First-principles data

ωB97X-D3(BJ) gives the gas-phase oxidative addition RhCp(CO) + GeH4 → RhH(GeH3)Cp(CO) a Hirshfeld partial charge on the Rh atom of the first reactant of 0.22 e, a length of the germanium–hydrogen bond that reacts in the second reactant of 1.53 Å, a Mayer bond order (MBO) of the reactive Ge–H bond in the second reactant of 0.96 and a Hirshfeld charge of the germanium atom in the second reactant of 0.24 e.
rev-vdW-DF2 predicts that the reaction HCl* → Cl* + H* on Si-terminated TaSi2(10-12) precovered with 5.9 Si per nm² (1.53 nm² cell) (remark: the search may have missed a lower arrangement of the layer) has a transition-state Cl–H bond length for the bond being broken of 1.45 Å, an absolute value of the transition-state imaginary frequency, frozen slab of 140 cm^-1, a q_Bader(ads) at the TS of -0.20 e and a zero-point vibrational energy correction to the forward reaction barrier of -0.05 eV.
r²SCAN-D4/SMD//B3LYP-D4 gives acetic acid-induced Si–O scission in SiF3-OSi(OH)3 (a cluster mimicking SiO2) in aqueous medium (3 further explicit waters, etchant at 1 mol/L, associative path) (remark: this method missed its lab check) a relative Gibbs energy of the post-reaction complex (25 °C, separated reactants as zero) of 25.2 kJ/mol.
HSE06//r²SCAN+rVV10 gives the removal of one surface atom as SrCl2(g) on restructured, hydroxylated tetragonal-phase SrTiO3(001) slab, SrO-terminated, with OH bridging pairs of Sr and lattice OH, with 3.3 HCl per square nanometre adsorbed (1.21 nm² cell) (remark: not checked against measurements; a rebuilt layer, which a real surface needn't reach; an upper bound) an energy of removal at the most favourable site found, using surface ligands where any are needed of 3.84 eV.
transition-state theory with Eckart tunneling on ωB97M-V//ωB97X-D3(BJ) predicts that the bimolecular gas-phase exchange TaI5 + BCl3 → TaClI4 + BCl2I (remark: not checked against measurements) has a log10 k_HPL at 100 °C (k in cm³/molecule/s) of -17.1, a log10 k_HPL at 200 °C (k in cm³/molecule/s) of -16.7, a log10 k_HPL at 300 °C (k in cm³/molecule/s) of -16.4 and a log10 k_HPL at 400 °C (k in cm³/molecule/s) of -16.2.
harmonic transition-state theory on optB88-vdW//rev-vdW-DF2 gives the reaction AlCpI2* → AlCpI* + I* on Al/Cu-terminated η2-CuAl(001) (axes b < c < a) (remark: the same calculation in rev-vdW-DF2 missed its lab check on barriers; the barrier may be too low, as DFT didn't follow the whole path) a log10 of the probability of reaction per surface impingement from the gas at 300 °C of 0.0.
HSE06 ΔSCF on r²SCAN geometries predicts that a nearest-neighbor F(O)–Hf(Zr) pair in m-ZrO2 (charge +1, on the O site with 3 Zr at 2.05 to 2.16 Å, atom: O with 1 Hf at 2.07 Å and 3 Zr at 2.16 to 2.29 Å, 2.1 Å from the defect) (remark: such values missed their lab check) has an O 1s binding energy shift with respect to the corresponding site in the pristine bulk of 0.38 eV and an O 1s core-level binding energy shift relative to the average over O sites in the perfect crystal of 0.63 eV.
harmonic transition-state theory on rev-vdW-DF2 gives the reaction of adsorbed HCOOH with adsorbed Cl to give adsorbed HCOO and adsorbed HCl on Mo(321) pre-covered with 7.2 Cl atoms per nm² (1.11 nm² cell) (remark: this method missed its lab check on clean surfaces' barriers; the layer rearranges into a higher form than its reference, and a lower one may exist; the barrier may be too high, as the path starts above the reactants' lowest state) a 200 °C forward rate constant per site at unit coverages, log10(k/s⁻¹) of -4.3, a 300 °C forward rate constant per site at unit coverages, log10(k/s⁻¹) of -1.1 and a 400 °C forward rate constant per site at unit coverages, log10(k/s⁻¹) of 1.1.
DD-PBE0 on HSE06 geometries gives a nearest-neighbor Ga(Si)–Cr(i) pair in Si (charge 0, spin 5/2, about C3v symmetry, nucleus: Ga with 4 Si at 2.33 to 2.47 Å and 1 Cr at 2.51 Å, part of the defect, 2.51 Å from the atom with the most spin) (remark: the isotropic part lacks core polarization) an isotropic hf interaction constant a of ⁶⁹Ga of -15.0 MHz and a ⁶⁹Ga anisotropic hyperfine parameter b (A∥ = a + 2b) of -1.86 MHz.
r²SCAN on r²SCAN+rVV10 geometries gives a C atom (bonded to 3 H and Pt; C-Pt 1.99 Å) of intact adsorbed Pt(MeCp)Me3 on bare β-Si3N4(0001) (coverage 0.67 per nm²) (remark: the surface is metastable, as it has a lower form; partly dissociated, with a bond stretched by over 18%; at best metastable, as a reacted form is lower) a ground-state QTAIM charge of C of -0.29 e, a net Bader charge of the core-ionized carbon atom, core-hole charge included of -1.14 e and a number of electrons gained by the adsorbate on core-hole formation from Bader analysis, which overestimates the charge transfer of 0.21.
rev-vdW-DF2 predicts that SiH2I2* → SiH2I* + I* on a RuSi(110) slab (CsCl type, Ru/Si-terminated) with a preadsorbed Cl coverage of 7.2 nm⁻² (0.97 nm² cell) (remark: this method missed its lab check on clean surfaces' barriers; the layer rearranges into a higher form than its reference, and a lower one may exist; the surface itself rearranges; only an estimate, as no saddle converged) has a reverse activation barrier from the separately adsorbed products of 0.84 eV.
r²SCAN+rVV10//rev-vdW-DF2 predicts that the splitting of adsorbed BHN(C(CH3)(NCH3))(CH3) into surface-bound BH and N,N'-dimethylacetamidinate fragments on the (10-11) face of ruthenium (Me-amd: N,N'-dimethylacetamidinate) (remark: the same calculation in rev-vdW-DF2 missed its lab check) has an energy barrier for the surface reaction from the adsorbed initial state of 1.09 eV.
r²SCAN+rVV10 gives a Pd adatom on bare InAs(110) (remark: the adatom is metastable, as it's lower once it enters or rearranges the surface; it lies within the top layers, so is no ordinary adatom) a d_min(adatom–As) at the lowest-energy adsorption site of 2.48 Å, a vertical distance above the outermost atom of the clean surface, at the minimum-energy site of -0.78 Å, a Bader charge at the lowest-energy site of -0.33 e and an abs(m_s) of the adatom from Hirshfeld partitioning, lowest-energy adsorption site of 0.00 Bohr magnetons.
LDA + Kubo-Greenwood on PBEsol geometries predicts that a random distribution of Zn on the Al sublattice of Al [No. 225] (12.0 per 100 lattice sites, atoms at rest, averaged over directions) has an electrical resistivity in the T → 0 limit of 1.9 μΩ·cm and a residual resistivity per unit defect concentration of 0.16 μΩ cm per % of sites.
DD-r²SCAN predicts that a nearest-neighbor B(Ga)–Vac(As) pair in GaAs (net spin 0 μB at charge +1 and 1 μB at charge 0, in a metastable form at charge 0) has a (0/+) thermodynamic transition level above the valence band edge of 0.95 eV and a (0/+) thermodynamic transition level below the conduction band edge of 0.40 eV.
LAK on r²SCAN geometries predicts that anatase TiO2 (I41/amd) with Sb on 6.25% of the Ti sites (1.8×10²¹ cm⁻³) (periodic array of neutral dopants, at the undoped r2SCAN lattice, no spin-orbit coupling) (remark: not checked against measurements) has a calculated intrinsic band gap of the host material of 2.740 eV.